DFT (r2SCAN) run on L21 TiPd₂Al(110) surface, 19.7 Å slab finished: nearest-neighbor distance averaged over all atoms = 2.647 angstrom, slab thickness between the outermost nuclei = 17.63 angstrom, minimum interatomic distance = 2.565 angstrom
DFT (r2SCAN) run on Ti3SiC in Pnma, (001) surface, 11.8 Å film finished: nearest-neighbor distance averaged over all atoms = 2.185 angstrom, slab thickness between the outermost nuclei = 10.68 angstrom, minimum interatomic distance = 2.023 angstrom
DFT (r2SCAN) run on HfPdNi in I4mm, (110) surface, 9.3 Å film finished: nearest-neighbor distance averaged over all atoms = 2.562 angstrom, slab thickness between the outermost nuclei = 6.923 angstrom, minimum interatomic distance = 2.517 angstrom
DFT-PBEsol run on WTi2VC4, (11-20) film, about 8 Å thick, with Hf for the outermost Ti finished: nearest-neighbor distance averaged over all atoms = 2.048 angstrom, separation of the outermost nuclei along the surface normal = 6.257 angstrom, first-neighbor distance from a substitutional site to the film's host atoms = 2.135 angstrom